Simulation summary

monoclinic MgPb₃I₈ (space group #10) by PBEsol+D3 → CBM effective mass 0.37 m₀
TiN by PBE → density of states within about 0.4 eV of the Fermi energy 0.402 states/eV per atom